DFT results

1. tetragonal CaScPt in P4/nmm, no. 129: r²SCAN ρλ along the worst axis 22.7 ×10⁻¹⁶ Ω m²
2. orthorhombic SrFe2In3 in Cmcm, no. 63: r²SCAN ρλ along the worst axis 109 ×10⁻¹⁶ Ω m²
3. tetragonal La2PdPt4As3 in P-4m2, no. 115: r²SCAN ρλ along the worst axis 57.8 ×10⁻¹⁶ Ω m²
4. Sr2PdSb3 in Pmm2: r2SCAN+rVV10 ρλ along the worst axis 38.3 ×10⁻¹⁶ Ω m²
5. monoclinic Sc3Pd2Si4 in C2/m, no. 12: r²SCAN ρλ along the worst axis 42.5 ×10⁻¹⁶ Ω m²
6. tetragonal HfV2Al4 in I4/mmm, no. 139: r²SCAN ρλ along the worst axis 88.4 ×10⁻¹⁶ Ω m²
7. monoclinic Y3Ni4Sn2 in C2/m, no. 12: r²SCAN ρλ along the worst axis 29.5 ×10⁻¹⁶ Ω m²
8. monoclinic Mg4Cu2In3 in C2/m, no. 12: r²SCAN ρλ along the worst axis 17.4 ×10⁻¹⁶ Ω m²
9. LaSiP in Cmcm: r²SCAN ρλ along the worst axis 507 ×10⁻¹⁶ Ω m²
10. orthorhombic YSc2Ag in Pnma, no. 62: r²SCAN ρλ along the worst axis 75.1 ×10⁻¹⁶ Ω m²
11. tetragonal Mn4Pt15Zn in P4/mmm, no. 123: r²SCAN ρλ along the worst axis 11.1 ×10⁻¹⁶ Ω m², spin polarisation of the current 12 %
12. orthorhombic Sc5RuAl2 in Pbam, no. 55: r²SCAN ρλ along the worst axis 32.7 ×10⁻¹⁶ Ω m²